Calculated properties

Crystal, Symmetry, System, observed, Functional, Result
NaPoSeS, P2/c, 2 + 2 superlattice, -, PET-MAD-S 1.6 (machine-learned potential), shear modulus (VRH average) 21.70 GPa; Hill Young's modulus EH 56.00 GPa; ν_VRH 0.290; polycrystalline longitudinal sound velocity 3.624 km/s; polycrystalline transverse sound velocity 1.970 km/s; Debye characteristic temperature from elastic data 222.4 K
Mn4TiZr, F-43m, -, -, PET-OMat-S (machine-learned potential), shear modulus (VRH average) 39.67 GPa; Hill Young's modulus EH 110.2 GPa; C11 211.2 GPa; C12 141.2 GPa; C44 43.16 GPa; ν_VRH 0.388
PtSnZr2, Amm2, 1/1 SL, -, MACE-MPA-0 (machine-learned potential), shear modulus (VRH average) 40.45 GPa; Hill Young's modulus EH 108.5 GPa; maximum zone-centre vibrational frequency of the computational cell 202.0 cm⁻¹; ν_VRH 0.341; polycrystalline longitudinal sound velocity 4.175 km/s; polycrystalline transverse sound velocity 2.051 km/s
BiMnNi6, R-3m, 2/2 SL, -, PET-OMat-S (machine-learned potential), shear modulus (VRH average) 62.76 GPa; Hill Young's modulus EH 165.8 GPa; ν_VRH 0.320; polycrystalline longitudinal sound velocity 4.848 km/s; polycrystalline transverse sound velocity 2.492 km/s; Debye characteristic temperature from elastic data 356.6 K
NiCoV2Si2, P-6m2, 1/1 SL, -, PET-OMat-S (machine-learned potential), shear modulus (VRH average) 73.40 GPa; Hill Young's modulus EH 196.3 GPa; maximum zone-centre vibrational frequency of the computational cell 385.6 cm⁻¹; ν_VRH 0.337; polycrystalline longitudinal sound velocity 6.839 km/s; polycrystalline transverse sound velocity 3.390 km/s
Ni2WCrBa2As4, C222, 1/1 SL, -, SevenNet-0 (machine-learned potential), shear modulus (VRH average) 18.99 GPa; Hill Young's modulus EH 51.54 GPa; ν_VRH 0.357; polycrystalline longitudinal sound velocity 3.448 km/s; polycrystalline transverse sound velocity 1.625 km/s; Debye characteristic temperature from elastic data 196.1 K
germanium disulfide, I-42d, -, "GeS2 (amorphous): shear modulus 8.9 GPa, Young's modulus 20 GPa", PET-OMat-S (machine-learned potential), shear modulus (VRH average) 15.10 GPa; Hill Young's modulus EH 36.56 GPa; C11 41.46 GPa; C12 2.46 GPa; C13 17.28 GPa; C33 33.80 GPa
MgCaSrBa, Pm, 2/2 SL, -, MACE-MPA-0 (machine-learned potential), shear modulus (VRH average) 7.80 GPa; Hill Young's modulus EH 20.01 GPa; ν_VRH 0.283; polycrystalline longitudinal sound velocity 3.094 km/s; polycrystalline transverse sound velocity 1.702 km/s; Debye characteristic temperature from elastic data 159.2 K